Calculations on the lead zinc selenide PbZnSe2 (#156) with DFT-PBEsol yield a D_calc of 6.153 g/cc, a mean distance to the closest neighbouring atom of 2.560 angstrom, an a of 4.052 angstrom, a cell parameter along the c axis of 8.173 angstrom and a Pb-site bond length averaged over the 4 nearest neighbours of 2.956 angstrom.